Computed values

Fe2Co3Ni3 in P4mm, +3% biaxial strain in the (001) plane by DFT (PBEsol) => density of states within about 0.2 eV of the Fermi energy 0.789 states/eV per atom, degree of spin polarisation around EF -53.11 %, maximum local spin moment 2.715 μB, mean in-plane stress σ∥ (positive = tensile) 6.885 GPa
ordered Hf1.5Zr0.5N in No. 38 by TPSS => density of states within about 0.2 eV of the Fermi energy 0.425 states/eV per atom